Y3Mg3NiPt2 [P-62m] by r²SCAN → 4d-projected local density of states at the Fermi level per eV per yttrium atom 1.32, 3d-projected local density of states at the Fermi level per eV per nickel atom 0.56, 5d-projected local density of states at the Fermi level per eV per platinum atom 0.17